Formula & Symmetry & Case & Theory & Remark & Dipole moment per step-edge period μ_step (positive for a work function decrease) [D] \\
\hline
titanium(III) nitride & Fm-3m, #225 & open-type step running in the [11-2] direction on the (111) facet with titanium termination, unreconstructed single-layer step, (375) vicinal, 7.4 Å terraces, second-lowest-energy PBEsol edge termination at midway chemical potentials, least-coordinated atom Ti with 2 neighbours, stoichiometric & r2SCAN+rVV10 on rescaled PBEsol geometries & run without spin, though a magnetic state lies lower; such dipoles came out smaller than the few measured ones & 1.105 \\
Ir & Fm-3m & step along [1-12] on the (110) surface, unreconstructed, one layer high, from the vicinal (13 11 -1) surface with terraces 13.3 Å wide & LDA on rescaled PBEsol geometries & rough, as it depends on the slab's thickness; such dipoles came out smaller than the few measured ones & 0.023 \\